Computed values

r2SCAN with HSE06 band edges gives a substitutional Sb impurity at the Ge site in Dy3AgGeS7 (No. 173) (growth conditions giving the lowest defect formation energy) a defect formation enthalpy with the Fermi energy at midgap of 1.39 eV.

r2SCAN with HSE06 band edges gives a substitutional Ta impurity at the Mg site in MgZn7Se8 (No. 216) (growth conditions giving the lowest defect formation energy) (remark: further charges may be stable) a defect formation enthalpy with the Fermi energy at midgap of 1.87 eV.

DFT-r2SCAN predicts that H hopping between interstitial positions in Ag has a migration energy (Em) for three-dimensional transport of 0.16 eV.

r2SCAN+rVV10 with HSE06 band edges gives a H interstitial defect in ScAsS3 (No. 62) (growth conditions giving the lowest defect formation energy) a formation energy at the VBM for charge state +1 of -0.26 eV and a formation energy at the VBM for charge state -1 of 2.59 eV.